Calculated properties

Calculations on the removal of one surface atom as AlH3(g) on initially bare Al(110), after adsorbing 4.4 H per nm² (0.90 nm² cell) with r²SCAN+rVV10 (remark: not checked against measurements; a rebuilt layer, which a real surface needn't reach; an upper bound) yield an energy cost of removal at the easiest site found, with any ligands abstracted from the surface of 1.77 eV. With PBEsol on r²SCAN geometries, we obtain for interstitial K in organosilicate glass (SiCOH) with a CH3/Si ratio of 2/3 (ε_F = E_g/2, referenced to the VBM) (remark: not checked against measurements; the glass is a bond-switching model) a preferred charge state of 1 e. With one-shot HSE06 on r²SCAN+rVV10 orbitals and geometries, we obtain for a slab model of the orthorhombic Pca21 HfO2 (111) surface (free-standing, 5 cation layers) (polar c axis, optimized in-plane lattice constants, as-cut surface areas used, unpassivated) (remark: not checked against measurements; the k-mesh can miss a band edge) an electron affinity of the P+ face measured from the bulk E_C of 0.70 eV and an EA (bulk band edge, negative polar face) of 3.10 eV. Calculations on the reaction Si-O + H2 → Si-H + H-O of one molecule with one Si-O bond in amorphous SiO2 (at one 1.63 Å bond picked as typical, with the attacked Si bonded to 4 O, and the leaving O to 2 Si at an angle of 128° to the bond, before the molecule comes) with r²SCAN+rVV10 (remark: a learned potential made the glass) yield a Bader charge on Si at the site of attack of 3.26 e and a leaving O Bader charge of -1.64 e. With harmonic transition-state theory on r²SCAN+rVV10//rev-vdW-DF2, we obtain for the reaction SiI2* → SiI* + I* on Si-terminated tetragonal MoSi2(112) (remark: the same calculation in rev-vdW-DF2 missed its lab check on barriers; the surface itself rearranges) a log10 of the reverse rate constant in s⁻¹ at 300 °C, per site at unit coverages of 8.0. Calculations on O2 on β-Si3N4(0001) with 6.0 F and 6.0 NH per nm² (coverage 0.67 × 10¹⁴ cm⁻², molecular state) with rev-vdW-DF2//r²SCAN+rVV10 (remark: not checked against measurements) yield an adsorption energy, defined as E(adsorbate/surface) − E(surface) − E(free adsorbate) of -0.12 eV. Calculations on zinc blende Al0.67Sc0.33N with Ca on 2.08% of the cation sites and Hf on 2.08% of the cation sites (stress-free, one quasi-random Al30Sc16HfCaN48 cell) with r²SCAN+rVV10 yield an effective coordination number of hafnium of 4.0, a mean bond distance of Hf to its bonded neighbours of 2.040 angstrom, an effective coordination number of nitrogen of 3.8 and a mean bond distance of N to its bonded neighbours of 1.958 angstrom. With r²SCAN + T-matrix and Boltzmann transport, we obtain for a Pb_C center in 4H-SiC (P6_3mc, no. 186) (4H polytype, C(h) site, q = 0, defect concentration 1×10²⁰ cm⁻³) (remark: this method missed its lab check) a phonon thermal conductivity normal to the c-axis at 300 K of 126 W m-1 K-1 and a κ_ph(300 K) along c of 114 W m-1 K-1. With RPBE, we obtain for migration of the Ru_Co–Vac_Co pair in alpha-Co (path: the lowest for long-range travel) (remark: a rival form or path lies close; this method missed its lab check) a lowest principal component of the activation elastic dipole tensor, transition state minus the orientation average of the ground state (positive if the crystal expands) of -2.0 eV, a ΔP_2 (ΔP_1 ≤ ΔP_2 ≤ ΔP_3), principal values of the saddle-point elastic dipole minus the orientation-averaged ground-state dipole, positive = expansive of 2.7 eV and a highest principal value of the activation elastic dipole tensor (saddle point minus orientation-averaged ground state, positive for expansion) of 6.1 eV. Calculations on one Sn atom on free-standing graphene with a divacancy rebuilt as three pentagons and three heptagons with HSE06+rVV10 on r²SCAN+rVV10 geometries (remark: not checked against measurements) yield an activation energy for penetration of the sheet from the site where it lands of 7.62 eV. With transition-state theory on HSE06-D3(BJ)//r²SCAN+rVV10, we obtain for the reaction O-[C4H12NSi]* + AlMe2(OiPr) → O-AlMe(OiPr)* + [C4H12NSi]Me (AlMe2(OiPr) = isopropoxodimethylaluminium) at a full inhibitor layer of bis(dimethylamino)dimethylsilane (bound by SiMe2(NMe2)2 + H* → SiC4H12N* + C2H7N; 1.8 per nm²), less one molecule per cell, on a-Al2O3 (7.2 OH/nm²) (surface cell area 1.11 nm², p = 10 Pa) (remark: not checked against measurements; from a constrained structure, not a true saddle; one patch of a glass that a learned potential made; other bonds change too; the slab has a lower form; with estimated vibrations) a log10 of the site-normalized net reaction rate in s⁻¹ at 150 °C, with competing channels neglected of -7.6, a log10 of the site-normalized net reaction rate in s⁻¹ at 250 °C, with competing channels neglected of -3.7 and a log10 of the site-normalized net reaction rate in s⁻¹ at 350 °C, with competing channels neglected of -1.0. With DFT (r2SCAN), we obtain for S substituting for Al at the Σ7 (321)[-111] symmetric tilt grain boundary in CsCl-type NiAl (ground-state solute position, one solute per 0.92 nm² of boundary) a nearest Ni neighbour distance from the S solute of 2.27 angstrom, a nearest Al neighbour distance from the S solute of 2.57 angstrom, a Bader charge of solute S of -0.92 e and a Voronoi volume V_V of solute S of 11.8 Å³. With r²SCAN+rVV10//rev-vdW-DF2, we obtain for the reaction Ti(CH3)2Cp2* → Ti(CH3)Cp2* + CH3* on Si-terminated C49-TiSi2(021) (axes a < c < b) (remark: this method puts whole depositions too far uphill) a reaction energy with each species adsorbed separately of -0.84 eV. Calculations on CuO(dmap) adsorbed on Cu(111) (dmap: 1-dimethylamino-2-propoxide) with rev-vdW-DF2 yield a q_Bader(ads) of -0.99 e, a ΔΦ (after minus before adsorption) at one adsorbate per 0.9 nm² of -1.95 eV and a highest-frequency harmonic mode of the adsorbate of 3048 cm⁻¹. Calculations on the gas-phase dissociation MeOH⁺ → CH3 + OH⁺ (parent molecule: methanol) with ωB97M-V//ωB97X-D3(BJ) (remark: not checked against measurements) yield a D(0 K) of 6.28 eV. Calculations on zinc blende GaN doped with 8.33% Dy on the cation sites (zero pressure, one Ga44Dy4N48 SQS) with r²SCAN+rVV10 yield an effective coordination number of gallium of 4.0, a mean bond distance of Ga to its bonded neighbours of 1.952 angstrom, an effective coordination number of dysprosium of 4.0, a mean bond distance of Dy to its bonded neighbours of 2.201 angstrom, an effective coordination number of nitrogen of 3.9 and a mean bond distance of N to its bonded neighbours of 1.961 angstrom. Calculations on fluorinated rutile SnO2(110), with 4.7 terminal F and 4.7 bridging F per nm², after adsorbing 3.1 HF per nm² (1.29 nm² cell) with r²SCAN+rVV10 (remark: a rebuilt layer, which a real surface needn't reach; sensitive to the slab's thickness) yield a mean Bader charge of lifted surface Sn bonded to 4 F from the added atoms, before modification of 2.68 e, a Bader charge after modification (mean), lifted surface Sn bonded to 4 added F of 2.81 e, a mean length of the intact back bonds to F before the modification (lifted surface Sn bonded to 4 F of the added atoms) of 2.080 Å and a mean length of the intact back bonds to F after the modification (lifted surface Sn bonded to 4 F of the added atoms) of 2.168 Å. Calculations on cubic Ir (Fm-3m, no. 225) (constant hydrostatic P = 4 GPa, tension ∥ [111], other σ_ij relaxed, σ and ε referenced to the state under P alone) with DFT (r2SCAN) (remark: past the first instability in r2SCAN) yield a deformation enthalpy at 10% elongation of 232.5 meV/atom, a deformation enthalpy at 12.5% elongation of 336.4 meV/atom, a deformation enthalpy at 15% elongation of 445.9 meV/atom, a deformation enthalpy at 17.5% elongation of 557.3 meV/atom, a deformation enthalpy at 20% elongation of 668.4 meV/atom and a deformation enthalpy at 22.5% elongation of 777.1 meV/atom. Calculations on orthorhombic TaRhGe (Pnma, no. 62) (structure optimized with r2SCAN, axes chosen so that c > a > b) with r²SCAN + SOC + Boltzmann transport with a constant mean free path (remark: the same calculation in r2SCAN missed its lab check; the mean Hall coefficient's sign depends on the scattering that is assumed) yield a weak-field ordinary Hall coefficient at 295 K with the magnetic field along the a axis of 18.0 ×10⁻¹⁰ m³/C, a weak-field ordinary Hall coefficient at 295 K with the magnetic field along the b axis of 24.4 ×10⁻¹⁰ m³/C, a low-field ordinary Hall coefficient R_H at 295 K for B ∥ c of -3.54 ×10⁻¹⁰ m³/C and a direction-averaged ordinary low-field Hall coefficient R_H at 295 K (negative for electrons) of 13.0 ×10⁻¹⁰ m³/C. Calculations on an extra La atom in amorphous SiOCN with 11% H (charge +1, mean over cells) with DD-PBE0 on r²SCAN geometries (remark: not checked against measurements; the glass is a bond-switching model; a lower path may be missing) yield an E_m (10 Å, from lowest-energy site) of 4.01 eV. Calculations on C substituting for Ga at an intrinsic stacking fault (ISF) on (111) in cubic GaAs (F-43m, no. 216) (defect charge of +1) with PBEsol on rescaled r²SCAN geometries (VASP) (remark: not checked against measurements; uncertain by about 0.005 eV from the potential step across the fault) yield a dopant segregation energy at the site closest to the fault plane, taken from the side of the polar fault with the lower dopant energy, negative values meaning segregation is favored of -0.002 eV and a dopant segregation energy at the most favorable site near the fault, taken from the side of the polar fault with the lower dopant energy, negative values meaning segregation is favored of -0.028 eV. With LAK on r²SCAN geometries, we obtain for an O atom (bonded to 2 In and 1 Zn; 3.67 Å from the defect) at an O vacancy holding one H (charge -1; as H on metal; the missing O was bonded to 1 In, 1 Ga and 1 Zn; nearest metals Ga at 1.4 Å, In at 1.7 Å, Zn at 2.2 Å, Zn at 3.3 Å and In at 3.5 Å) in amorphous InGaZnO4 (remark: such values missed their lab check; a learned potential made the glass; metals trap two of the electrons, and in HSE06 such forms are almost never as stable as charge +1) a ¹⁷O quadrupolar coupling constant C_Q of 4.25 MHz. Calculations on the recoil ejection of F from the surface of H/Si(100)-(2×1) (1 H per dimer atom, then H → F at 3.4 nm⁻²) (outermost F atom with 1 F-Si bond to the surface, recoil along the outward surface normal, 1.18 nm² cell, 0 K) with RPBE on r²SCAN geometries (remark: the same calculation in r2SCAN missed its lab check on differences between elements' cohesive energies) yield a frozen-geometry removal energy E_rem of neutral F of 5.58 eV. With rev-vdW-DF2, we obtain for Pt(111) with one top-layer Pt atom replaced by Ta a Δz of Ta from the topmost clean-surface atoms (positive outward) of -0.13 angstrom, a distance of Ta from the ideal lattice position of 0.13 angstrom, a shortest Ta–Pt distance of 2.66 angstrom, a Bader net atomic charge Q(Ta) of 1.64 e and a maximum relaxation distance of any host atom of 0.08 angstrom.